Simulation summary

* vanadium oxymonochloride in Pmmn: DFT (r2SCAN) density 3.34 g/cm³, energy above competing phases -12 meV/atom, cohesive energy 5.16 eV/atom; vs experimental value: density 3.45 g/cm³ (TiOCl type, single crystal, calculated from lattice constants, X-ray)
* α-BaZn2P2: r2SCAN+rVV10 density 5.25 g/cm³, energy above competing phases -127 meV/atom, cohesive energy 3.39 eV/atom
* Hf3Si in P42/n: r2SCAN+rVV10 density 11.93 g/cm³, energy above competing phases 42 meV/atom, cohesive energy 6.78 eV/atom, states at Fermi level 0.78 per eV per atom
* BiZr2O2 in P-3m1: r2SCAN+rVV10 density 8.39 g/cm³, energy above competing phases 241 meV/atom, cohesive energy 6.29 eV/atom, states at Fermi level 0.37 per eV per atom
* Ag8InGa7O16 in R-3m: hybrid DFT (HSE06) density 7.22 g/cm³, energy above competing phases 15 meV/atom
* Hf2N in P-3m1: DFT (r2SCAN) density 13.25 g/cm³, cohesive energy 7.20 eV/atom, states at Fermi level 0.709 per eV per atom
* anhydrous copper nitroprusside (CuFe(NO)(CN)5): r2SCAN+rVV10 density 1.71 g/cm³, energy above competing phases 584 meV/atom, cohesive energy 5.31 eV/atom
* Y27SiB53 in P-6m2: DFT (r2SCAN) density 5.02 g/cm³, energy above competing phases 12 meV/atom, cohesive energy 6.11 eV/atom, states at Fermi level 0.29 per eV per atom
* wurtz-kesterite Li2ZnSnS4: DFT (r2SCAN) density 3.16 g/cm³, energy above competing phases -23 meV/atom, cohesive energy 3.50 eV/atom; vs experimental value: Li2ZnSnS4 (phase not stated): density 3.173 g/cm³ (calculated from X-ray cell)
* InNb2S4 in Imm2: r2SCAN+rVV10 density 4.68 g/cm³, energy above competing phases 32 meV/atom, cohesive energy 5.21 eV/atom, states at Fermi level 0.37 per eV per atom
* PbCu2SiS4 in P3221: DFT (PBEsol) density 5.24 g/cm³, energy above competing phases 11 meV/atom; vs experimental value: PbCu2SiS4 (α, trigonal): density 5.0664 g/cm³ (calculated from X-ray cell)
* YHfZr2N4 in Cmmm: DFT (r2SCAN) density 8.43 g/cm³, energy above competing phases 25 meV/atom, cohesive energy 7.07 eV/atom, states at Fermi level 0.27 per eV per atom
* Mg2Ag5Ga3 in C2/c: DFT (r2SCAN) density 7.52 g/cm³, energy above competing phases 32 meV/atom, cohesive energy 2.70 eV/atom, states at Fermi level 0.26 per eV per atom
* Ta2CoAl3 in R-3m: DFT (r2SCAN) density 9.49 g/cm³, energy above competing phases -33 meV/atom, cohesive energy 5.67 eV/atom, states at Fermi level 0.34 per eV per atom
* SbB3O6 in C2: DFT (r2SCAN) density 3.76 g/cm³, energy above competing phases -23 meV/atom, cohesive energy 6.06 eV/atom
* CaPd4As2 in P42/mnm: DFT (r2SCAN) density 8.43 g/cm³, energy above competing phases -6 meV/atom, cohesive energy 4.16 eV/atom, states at Fermi level 0.47 per eV per atom